First-principles data

Crystal & Symmetry & Case & Method & Remark & Highest zone-center phonon frequency [cm-1] \\
\hline
Al₄P₂AsSb & P4̄2m, no. 111 & under uniaxial strain of -1.2% in the [110] direction & MACE-MPA-0 (machine-learned potential) & without LO-TO splitting & 377 \\
HfSn₅N₈ & F4̄3m, no. 216 & - & PET-OMAD-S (machine-learned potential) & without LO-TO splitting & 780 \\
rock-salt TiC & - & - & GGA-PBE & without LO-TO splitting & 514 \\
HgZn₂Te₃ & P6₃mc, no. 186 & - & Stillinger-Weber (force field) & without LO-TO splitting & 271 \\